Calculated properties

titanium monosilicide (Pnma, #62), C at a vacancy trap on the Ti sublattice, C adjacent to 2 Si and 3 Ti by RPBE on rescaled r2SCAN geometries (remark: not checked against measurements) -> interstitial C–vacancy binding energy without zero-point correction (positive = attractive) 0.43 eV, energy released when the vacancy captures an interstitial C atom (positive if exothermic, with r²SCAN zero-point correction) 0.43 eV
iridium (Fm-3m, #225), one carbon atom captured by a single vacancy, C coordinated by 5 Ir by r2SCAN+rVV10 on rescaled r2SCAN geometries (remark: not checked against measurements) -> interstitial C–vacancy binding energy without zero-point correction (positive = attractive) 1.16 eV, energy released when the vacancy captures an interstitial C atom (positive if exothermic, with r²SCAN zero-point correction) 1.16 eV
zirconium(III) nitride (Fm-3m, #225), C at a vacancy trap on the N sublattice, C coordinated by 6 Zr by r2SCAN+rVV10 on rescaled r2SCAN geometries (remark: not checked against measurements) -> interstitial C–vacancy binding energy without zero-point correction (positive = attractive) 6.10 eV, energy released when the vacancy captures an interstitial C atom (positive if exothermic, with r²SCAN zero-point correction) 6.10 eV
titanium trialuminide (I4/mmm, #139), C at a vacancy trap on the Al sublattice, lowest-energy Al site, C coordinated by 2 Ti and 3 Al by r2SCAN (remark: not checked against measurements) -> interstitial C–vacancy binding energy without zero-point correction (positive = attractive) 0.54 eV, interstitial C–vacancy binding energy including zero-point energy (positive = attractive) 0.55 eV